First-principles data

TiTa₆Mo₅ (space group Cmmm, #65) | DFT (r2SCAN) | Ti 3d orbital occupancy per atom 2.8 | E_F-referenced center of mass of the occupied Ti 3d partial DOS -1.38 eV | Ta 5d orbital occupancy per atom 3.9 | E_F-referenced center of mass of the occupied Ta 5d partial DOS -2.00 eV | Mo 4d orbital occupancy per atom 5.4 | E_F-referenced center of mass of the occupied Mo 4d partial DOS -1.98 eV
La₃SiO₂N₃ (space group Fmm2, #42) | DFT (r2SCAN) | O 2p orbital occupancy per atom 4.8 | occupied O 2p band center relative to the valence band maximum -3.86 eV | N 2p orbital occupancy per atom 4.1 | occupied N 2p band center relative to the valence band maximum -2.23 eV
La6Sn2Si (space group Amm2) | DFT (r2SCAN) | Sn 5p orbital occupancy per atom 2.9 | E_F-referenced center of mass of the occupied Sn 5p partial DOS -1.59 eV | Si 3p orbital occupancy per atom 2.9 | E_F-referenced center of mass of the occupied Si 3p partial DOS -1.87 eV
Zr3FeIr2 (space group Cmmm) | DFT (r2SCAN) | Zr 4d orbital occupancy per atom 3.0 | E_F-referenced center of mass of the occupied Zr 4d partial DOS -2.95 eV | Fe 3d orbital occupancy per atom 6.9 | E_F-referenced center of mass of the occupied Fe 3d partial DOS -1.83 eV | Ir 5d orbital occupancy per atom 8.0 | E_F-referenced center of mass of the occupied Ir 5d partial DOS -3.50 eV
FeNiAu2 (space group P4mm) | DFT (r2SCAN) | Fe 3d orbital occupancy per atom 6.6 | E_F-referenced center of mass of the occupied Fe 3d partial DOS -3.59 eV | Ni 3d orbital occupancy per atom 8.9 | E_F-referenced center of mass of the occupied Ni 3d partial DOS -2.08 eV | Au 5d orbital occupancy per atom 9.7 | E_F-referenced center of mass of the occupied Au 5d partial DOS -4.69 eV
Fr₂ZnF₄ (space group I4/mmm, #139) | DFT (r2SCAN) | Zn 3d orbital occupancy per atom 10 | occupied Zn 3d band center relative to the valence band maximum -3.14 eV | F 2p orbital occupancy per atom 5.8 | occupied F 2p band center relative to the valence band maximum -1.84 eV
Mn₅Ru₃ (space group Cmmm, #65) | DFT (r2SCAN) | Mn 3d orbital occupancy per atom 5.6 | E_F-referenced center of mass of the occupied Mn 3d partial DOS -2.99 eV | Ru 4d orbital occupancy per atom 7.5 | E_F-referenced center of mass of the occupied Ru 4d partial DOS -2.57 eV
RbPbLaBr6 (space group P-31c) | r²SCAN+rVV10 | La 4f orbital occupancy per atom 0.2 | occupied La 4f band center relative to the valence band maximum -0.88 eV | Br 4p orbital occupancy per atom 5.5 | occupied Br 4p band center relative to the valence band maximum -1.26 eV
Pt₂Ge₃ (space group Pnma, #62) | DFT (r2SCAN) | Pt 5d orbital occupancy per atom 8.9 | E_F-referenced center of mass of the occupied Pt 5d partial DOS -4.06 eV | Ge 4s orbital occupancy per atom 1.5 | E_F-referenced center of mass of the occupied Ge 4s partial DOS -8.63 eV | Ge 4p orbital occupancy per atom 2.6 | E_F-referenced center of mass of the occupied Ge 4p partial DOS -3.80 eV
Co₂AsP (space group P2₁/m, #11) | DFT (r2SCAN) | Co 3d orbital occupancy per atom 8.0 | E_F-referenced center of mass of the occupied Co 3d partial DOS -2.42 eV | As 4s orbital occupancy per atom 1.7 | E_F-referenced center of mass of the occupied As 4s partial DOS -12.24 eV | As 4p orbital occupancy per atom 3.5 | E_F-referenced center of mass of the occupied As 4p partial DOS -4.95 eV
Ta₂VCr₃ (space group R3̄m, #166) | DFT (r2SCAN) | Ta 5d orbital occupancy per atom 3.9 | E_F-referenced center of mass of the occupied Ta 5d partial DOS -2.31 eV | V 3d orbital occupancy per atom 3.9 | E_F-referenced center of mass of the occupied V 3d partial DOS -1.98 eV | Cr 3d orbital occupancy per atom 5.2 | E_F-referenced center of mass of the occupied Cr 3d partial DOS -2.06 eV
NaBi₃O₂(AsO₄)₂ (space group P1, #1) | DFT (r2SCAN) | As 4p orbital occupancy per atom 1.2 | occupied As 4p band center relative to the valence band maximum -4.83 eV | O 2p orbital occupancy per atom 5.0 | occupied O 2p band center relative to the valence band maximum -2.56 eV
Na4Ag2AsP (space group Amm2) | DFT (r2SCAN) | Ag 4d orbital occupancy per atom 9.8 | occupied Ag 4d band center relative to the valence band maximum -4.44 eV | As 4s orbital occupancy per atom 1.7 | occupied As 4s band center relative to the valence band maximum -9.99 eV | As 4p orbital occupancy per atom 4.5 | occupied As 4p band center relative to the valence band maximum -1.45 eV
Co4InAs3 (space group Imm2) | DFT (r2SCAN) | Co 3d orbital occupancy per atom 8.0 | E_F-referenced center of mass of the occupied Co 3d partial DOS -1.89 eV | In 5s orbital occupancy per atom 1.3 | E_F-referenced center of mass of the occupied In 5s partial DOS -5.78 eV | In 5p orbital occupancy per atom 2.0 | As 4s orbital occupancy per atom 1.6
Eu₃TaAs₃O (space group Pnma, #62) | r²SCAN+rVV10 | As 4s orbital occupancy per atom 1.5 | E_F-referenced center of mass of the occupied As 4s partial DOS -10.91 eV | As 4p orbital occupancy per atom 3.8 | E_F-referenced center of mass of the occupied As 4p partial DOS -2.80 eV | O 2p orbital occupancy per atom 4.7 | E_F-referenced center of mass of the occupied O 2p partial DOS -6.20 eV
AgMnO₂ (space group C2/m, #12) | r²SCAN+U | Ag 4d orbital occupancy per atom 9.7 | occupied Ag 4d band center relative to the valence band maximum -3.52 eV | Mn 3d orbital occupancy per atom 4.9 | occupied Mn 3d band center relative to the valence band maximum -3.78 eV | O 2p orbital occupancy per atom 5.1 | occupied O 2p band center relative to the valence band maximum -3.93 eV